At the HSE06 hybrid DFT level, Sr3HgTa2O9 (space group #164) shows a calculated electronic band gap of 4.4 eV.
According to GW (G₀W₀@r2SCAN), KLa3O2N2 (space group #8) has a calculated electronic band gap of 2.2 eV.
At the HSE06 hybrid DFT level, ReTc5Sn2As12 (space group #42) shows a calculated electronic band gap of 1.1 eV.
According to HSE06 hybrid DFT, Cd5Te4I2 (space group #8) has a calculated electronic band gap of 1.9 eV.
At the rev-vdW-DF2 level, AlI4 (space group P21) shows a calculated electronic band gap of 0.0 eV.
At the HSE06 hybrid DFT level, AgYS2 (space group I41md) shows a calculated electronic band gap of 1.9 eV.
At the HSE06 hybrid DFT level, Ba2TaSbO6 (space group #146) shows a calculated electronic band gap of 3.7 eV.
At the r2SCAN meta-GGA level, HfMnB4 (space group #191) shows a calculated electronic band gap of 0.0 eV.
According to r2SCAN+rVV10, CH3NH3SnI3 (space group #6) has a calculated electronic band gap of 0.6 eV.
At the r2SCAN+rVV10 level, Lu2AgCuTe4 (space group #10) shows a calculated electronic band gap of 0.8 eV.
According to HSE06 hybrid DFT, Sr2SF2 (space group P-3m1) has a calculated electronic band gap of 4.6 eV.
At the DFT (PBE) level, InZrN2 (space group #166) shows a calculated electronic band gap of 0.0 eV.
At the HSE06 hybrid DFT level, RbNH2SO3 (space group #8) shows a calculated electronic band gap of 6.6 eV.
At the HSE06 hybrid DFT level, Pb2TeI2 (space group #164) shows a calculated electronic band gap of 1.7 eV.
At the HSE06 hybrid DFT level, NaMgH3 (space group #167) shows a calculated electronic band gap of 4.7 eV.
At the r2SCAN+D4 level, lautite (CuAsS) (space group Pnma) shows a calculated electronic band gap of 0.0 eV.